Computed values

compound  system  theory  remark  IR band intensity per simulation cell (electric field along the surface normal) [km/mol]
hydroxylated α-cristobalite SiO₂(101) (single silanols, 4.9 OH/nm²)  band of the O-H stretch of weakly hydrogen-bonded OH bonded to Hf and Si (one mode per cell) at the reacting site after the step O-HfCl3* + H → O-HfCl2* + HCl (earlier: HfCl4 binds at O-H and loses Cl as HCl), slab model with a cell area of 1.6 nm²  rev-vdW-DF2  not checked against measurements; the product may have lower forms  0.8